Calculations on a neutral B-on-Fe antisite defect (B(Fe)) in Fe2B (iron boride) in I4/mcm, #140 (24-atom cell) with GGA-PBEsol yield an average outward displacement of the defect's nearest neighbors of -0.021 Å and a maximum change in position of a host atom of 0.164 Å.
With r2SCAN meta-GGA, we obtain for a neutral C vacancy (V(C)) (site 1 of 2) in Si2CGe in R3m, #160 (32-atom cell) an average outward displacement of the defect's nearest neighbors of -0.217 Å and a maximum change in position of a host atom of 0.929 Å.
With GGA-PBE, we obtain for a neutral As vacancy in Li2Mg3As2S in P4/mmm (32-atom cell) an average outward displacement of the defect's nearest neighbors of 0.174 Å and a maximum change in position of a host atom of 0.421 Å.
Calculations on a neutral O vacancy (next to 6 Mg) in Mg2ZnO3 in P-3m1 (24-atom cell) with GGA-PBE yield an average outward displacement of the defect's nearest neighbors of 0.016 Å and a maximum change in position of a host atom of 0.017 Å.
Calculations on a neutral Ag vacancy in AgY in Pm-3m (32-atom cell) with r2SCAN meta-GGA yield an average outward displacement of the defect's nearest neighbors of -0.027 Å and a maximum change in position of a host atom of 0.027 Å.
Calculations on a neutral Sb-on-Ga antisite defect (Sb(Ga)) in ordered In0.5Ga0.5As0.5Sb0.5 in P3m1, #156 (36-atom cell) with GGA-PBEsol yield an average outward displacement of the defect's nearest neighbors of 0.247 Å and a maximum change in position of a host atom of 0.255 Å.
With r2SCAN meta-GGA, we obtain for a neutral Ti-on-vanadium antisite defect (Ti(V)) in Ti3V2Si3 (titanium vanadium silicide) in P63/mcm, #193 (32-atom cell) an average outward displacement of the defect's nearest neighbors of 0.035 Å and a maximum change in position of a host atom of 0.042 Å.
Calculations on a neutral Li vacancy in NaLiNb2O6 in R3 (40-atom cell) with GGA-PBEsol yield an average outward displacement of the defect's nearest neighbors of 0.116 Å and a maximum change in position of a host atom of 0.154 Å.